{"formula": "orthorhombic GeSe (100) covered by fcc Au (111)", "xc": "r2SCAN+rVV10", "minimum atom–atom distance between film and substrate [Å]": 2.60, "interface dipole [eV]": 0.683}
{"formula": "Au3Y on amorphous HfO2", "xc": "r²SCAN", "remark": "a learned potential made the glass; this method failed a lab check: effective work function on HfO₂", "WF_eff [eV]": 3.78}
{"formula": "vertical WS2/antimonene heterostructure of monolayers", "xc": "HSE06 with r2SCAN's spin-orbit shift", "calculated bandgap of antimonene [eV]": 1.47, "calculated bandgap of WS2 [eV]": 2.04}
{"formula": "C2CoLu", "sg": "#38", "xc": "r2SCAN+rVV10", "shear modulus G [GPa]": 111, "E-modulus [GPa]": 280}